Computed values

TaF5* dissociation into TaF4* and F* on Si-terminated TaSi2(10-12) with 7.9 preadsorbed Cl atoms per nm², cell cross-section 1.53 nm^2 by RPBE//rev-vdW-DF2 (remark: the surface itself rearranges; the layer rearranges into a lower form than its reference; counts from the reactant's rearranged layer; the top may be too high, as its layer is in a higher form than the reactant's; may include a further rebuilding of the surface; the reactant is unbound in this method, so this means little) -> activation barrier relative to the adsorbed reactant 2.57 eV
reaction Si2Cl6* → 2 SiCl3* on Ni-terminated δ-Ni2Si(100) (axes b < a < c) precovered with 1.9 CH2CHCH2 per nm², cell cross-section 1.05 nm^2 by r2SCAN+rVV10//rev-vdW-DF2 (remark: the same calculation in rev-vdW-DF2 missed its lab check on clean surfaces' barriers; the barrier may be too high, as the path starts above the reactants' lowest state; the layer rearranges into a higher form than its reference, and a lower one may exist) -> activation barrier relative to the adsorbed reactant 2.22 eV, transition-state energy relative to the gas-phase reactant 1.00 eV
H atom transfer from adsorbed CH3CH2C to the Al-terminated Ni2Al3(10-11) surface, leaving CH3CHC* by r2SCAN+rVV10//rev-vdW-DF2 (remark: the same calculation in rev-vdW-DF2 missed its lab check) -> activation barrier relative to the adsorbed reactant 1.19 eV
dissociation of adsorbed SiCl into adsorbed Cl and Si on the Co/Si-terminated CoSi2(110) surface by optB88-vdW//rev-vdW-DF2 (remark: the same calculation in rev-vdW-DF2 missed its lab check) -> activation barrier relative to the adsorbed reactant 0.86 eV
IrO(CH2CHCH2)* dissociation into IrO* and CH2CHCH2* on Ir(100) by optB88-vdW//rev-vdW-DF2 (remark: the same calculation in rev-vdW-DF2 missed its lab check; DFT didn't follow the whole path) -> activation barrier relative to the adsorbed reactant 0.96 eV
the reaction Mo(PF3)6* → Mo(PF3)5* + PF3* on Mo(110) precovered with 1.7 PF3 per nm², 1.75 nm² cell by rev-vdW-DF2 (remark: this method missed its lab check on clean surfaces' barriers; a lower path, on which other bonds change too, may exist; only an estimate, as no saddle converged) -> activation barrier relative to the adsorbed reactant 1.31 eV, transition-state energy relative to the gas-phase reactant 0.70 eV
the reaction N2O* → NO* + N* on Ru(0001) precovered with 1.3 cod per nm², 1.59 nm² cell, cod: 1,5-cyclooctadiene by r2SCAN+rVV10//rev-vdW-DF2 (remark: the same calculation in rev-vdW-DF2 missed its lab check on clean surfaces' barriers) -> activation barrier relative to the adsorbed reactant 0.14 eV, Ea of the reverse step, with the products adsorbed apart as the reference 2.36 eV, transition-state energy relative to the gas-phase reactant -1.49 eV
reaction Zr(MeCp)* → Zr(cyclo[C(CH3)CHCCHCH])* + H* on Al-terminated D023-ZrAl3(110) by r2SCAN+rVV10//rev-vdW-DF2 (remark: the same calculation in rev-vdW-DF2 missed its lab check) -> activation barrier relative to the adsorbed reactant 1.85 eV
I atom transfer from adsorbed SiBrI3 to the Si-terminated Mo5Si3(110) surface, leaving SiBrI2* by r2SCAN+rVV10//rev-vdW-DF2 (remark: the same calculation in rev-vdW-DF2 missed its lab check; the barrier may be too low, as DFT didn't follow the whole path) -> activation barrier relative to the adsorbed reactant 0.39 eV, transition-state energy relative to the gas-phase reactant -2.14 eV
cleavage of SiHCl3* into SiHCl2* + Cl* on a tetragonal WSi2(112) slab terminated by Si and pre-covered by 9.6 CO per nm², cell cross-section 1.24 nm^2 by optB88-vdW//rev-vdW-DF2 (remark: the same calculation in rev-vdW-DF2 missed its lab check on clean surfaces' barriers; the surface itself rearranges; the layer rearranges into a lower form than its reference; the layer has a lower arrangement that the search missed; counts from the reactant's rearranged layer; the top may be too high, as its layer is in a higher form than the reactant's; the search may have missed a lower arrangement of the layer; may include a further rebuilding of the surface; the layer is metastable) -> activation barrier relative to the adsorbed reactant 1.10 eV
reaction SiI3N(CH3)2* → N(CH3)2* + SiI3* on Mo/Si-terminated tetragonal MoSi2(110) by RPBE//rev-vdW-DF2 -> activation barrier relative to the adsorbed reactant 1.26 eV, transition-state energy relative to the gas-phase reactant 0.20 eV
surface reaction CoCl2(ads) → CoCl(ads) + Cl(ads) on Co/Si-terminated CoSi(100) initially covered with 5.1 I adatoms per nm², cell cross-section 1.17 nm^2 by RPBE//rev-vdW-DF2 (remark: the layer rearranges into a higher form than its reference, and a lower one may exist; the search may have missed a lower arrangement of the layer) -> activation barrier relative to the adsorbed reactant 0.69 eV, Ea of the reverse step, with the products adsorbed apart as the reference 0.54 eV, transition-state energy relative to the gas-phase reactant 0.46 eV, ΔETS relative to the clean surface (gas-phase reference for both) 2.57 eV
reaction Al(CH3)* → Al* + CH3* on Al-terminated γ-TiAl(110) precovered with 15.3 Al per nm², cell cross-section 1.37 nm^2 by rev-vdW-DF2 (remark: this method missed its lab check on clean surfaces' barriers) -> activation barrier relative to the adsorbed reactant 0.69 eV, Ea of the reverse step, with the products adsorbed apart as the reference 0.73 eV, ΔETS relative to the clean surface (gas-phase reference for both) -0.48 eV
Al(CH3)2Cl* dissociation into Al(CH3)Cl* and CH3* on Rh(100) by rev-vdW-DF2 (remark: this method missed its lab check; it probably has a faster way to split; the saddle is mainly another motion than the bond's breaking) -> activation barrier relative to the adsorbed reactant 0.01 eV, transition-state energy relative to the gas-phase reactant -2.23 eV
reaction Rh(CH2CHCH2)(CO)2* → Rh(CH2CHCH2)(CO)* + CO* on Si-terminated MnP-type RhSi(011) (axes b < a < c) precovered with 7.6 I per nm², cell cross-section 1.58 nm^2 by RPBE//rev-vdW-DF2 (remark: an adsorbed state may be short-lived; the reactant is unbound in this method, so this means little) -> activation barrier relative to the adsorbed reactant 1.17 eV
surface reaction CHCCHCC(ads) → CCCHCC(ads) + H(ads) on Al/Co-terminated CoAl(110) initially covered with 4.4 O adatoms per nm², cell cross-section 0.91 nm^2 by r2SCAN+rVV10//rev-vdW-DF2 (remark: the same calculation in rev-vdW-DF2 missed its lab check on clean surfaces' barriers; the energy of spin polarization is rev-vdW-DF2's; the layer rearranges into a lower form than its reference; counts from the reactant's rearranged layer; the slab's lower magnetic state isn't used) -> activation barrier relative to the adsorbed reactant 0.62 eV
reaction Hf(CH2)(CH3)Cp2* → Hf(CH3)Cp2* + CH2* on Si-terminated HfSi(210) (axes b < c < a) by RPBE//rev-vdW-DF2 -> activation barrier relative to the adsorbed reactant 0.91 eV
reaction Hf(N(CH3)2)4(NH)* → Hf(HN(CH3)2)(N(CH3)2)3N* on Hf/N-terminated HfN(100) by rev-vdW-DF2 (remark: this method missed its lab check) -> activation barrier relative to the adsorbed reactant 1.54 eV
decomposition of surface-bound SiH3CH3 to surface-bound SiH2CH3 and H on Si-terminated PtSi(011) (b < a < c) bearing an F precoverage of 7.6 per nm², cell cross-section 1.58 nm^2 by rev-vdW-DF2 (remark: this method missed its lab check on clean surfaces' barriers; the surface itself rearranges; the layer rearranges into a lower form than its reference; it may split as it lands; the layer has a lower arrangement that the search missed; the saddle has no imaginary mode on a rigid slab; counts from the reactant's rearranged layer; the top may be too high, as its layer is in a higher form than the reactant's; may include a further rebuilding of the surface) -> activation barrier relative to the adsorbed reactant 0.73 eV
the reaction Cu(hfac)2* → Cu(CF3C(O)CC(CF3)O)(hfac)* + H* on Al-terminated θ-CuAl2(001) precovered with 1.6 CH3CH(CH2)CH3 per nm², 1.83 nm² cell, hfac: hexafluoroacetylacetonate by optB88-vdW//rev-vdW-DF2 (remark: the same calculation in rev-vdW-DF2 missed its lab check on clean surfaces' barriers; the surface itself rearranges; an adsorbed state may be short-lived; it may split as it lands; the layer has a lower arrangement that the search missed; the layer rearranges into a lower form than its reference) -> activation barrier relative to the adsorbed reactant 2.17 eV
SiBrI2* → SiI2* + Br* on the Sc/Si-terminated ScSi(010) surface (lattice constants c < a < b) by optB88-vdW//rev-vdW-DF2 (remark: the same calculation in rev-vdW-DF2 missed its lab check; the saddle is mainly another motion than the bond's breaking; a reactant or product has no intact minimum; further bonds break past the saddle) -> activation barrier relative to the adsorbed reactant 0.02 eV
Ni(CH2CHCH2)2* dissociation to Ni(CH2CHCH2)* and CH2CHCH2* on Ni–Si-terminated NiSi(111) with an adlayer of 7.8 Ni atoms nm⁻², cell cross-section 1.16 nm^2 by r2SCAN+rVV10//rev-vdW-DF2 (remark: the same calculation in rev-vdW-DF2 missed its lab check on clean surfaces' barriers; an adsorbed state may be short-lived; the barrier may be far too high, as the path may not begin at the reactant's lowest pose) -> activation barrier relative to the adsorbed reactant 0.52 eV
reaction Ru(dmbd)(CO)3* → Ru(dmbd)(CO)2* + CO* on Al-terminated RuAl(100) precovered with 16.1 H per nm², 1.61 nm² cell, dmbd: 2,3-dimethylbutadiene by RPBE//rev-vdW-DF2 (remark: the barrier may be too high, as the path starts above the reactants' lowest state; the saddle has no imaginary mode on a rigid slab) -> activation barrier relative to the adsorbed reactant 0.77 eV, transition-state energy relative to the gas-phase reactant 0.55 eV, ΔETS relative to the clean surface (gas-phase reference for both) -0.55 eV
CNH* → CN* + H* step on the (001) face of Al/Cu-terminated η2-CuAl, indexed with b < c < a by r2SCAN+rVV10//rev-vdW-DF2 (remark: the same calculation in rev-vdW-DF2 missed its lab check) -> activation barrier relative to the adsorbed reactant 0.99 eV